compound & system & functional & remark & result \\
\hline
periodic (100) heterostructure of rutile-structured TiO$_{2}$ and ZrO$_{2}$ & 7 and 1 cation planes in turn, stress-free, space group P2/m, the ideal rutile cell's axes, single domain at 0 K and fixed strain & LDA & the same calculation in r2SCAN+rVV10 missed its lab check; the rutile cell can't hold a distortion that may lower it; functionals disagree on whether it's polar; undoped rutile TiO2 comes out much too soft & mean static relative permittivity 470; out-of-plane static dielectric constant 142; static κ along the a axis 142; total (electronic + ionic) dielectric constant along b 176; static dielectric constant along c 1090 \\
MoF6 adsorbed on Ge(100)-(2×1), with one OH and one H on each dimer, and every OH on the same side of the row & coverage 0.78 per nm², intact & r2SCAN+rVV10 & not checked against measurements; the gap nearly closes, so it's sensitive to the cell and method & adsorption energy E$_{ads}$ (negative = exothermic) -0.94 eV \\